| compound | case | method | remark | result |
|---|---|---|---|---|
| Zr-doped 2H-MoSe₂ (P63/mmc) with 4.17% of Mo sites substituted (6.7×10²⁰ cm⁻³) | layered bulk, neutral dopants in a periodic supercell, undoped r2SCAN+rVV10 lattice parameters, without SOC | r²SCAN on r²SCAN+rVV10 geometries | the same calculation in HSE06 missed its lab check | optical effective mass of the undoped host at the same hole concentration in the rigid-band approximation 1.00 m_0; ħω_p (unscreened, undoped host in the RBA, equal hole density) 1.36 eV |
| α-Ga₂O₃ (R-3c) with Si at 6.25% of the Ga positions and a dopant density of 2.6 × 10²¹ /cm³ | periodically repeated neutral dopants, lattice constants fixed at the undoped r2SCAN values, no SOC | HSE06 on r²SCAN geometries | this method missed its lab check | optical effective mass of the undoped host in the rigid-band approximation at the same electron concentration 0.513 m_0; unscreened ħω_p (undoped host, rigid bands, same electron concentration) 2.64 eV |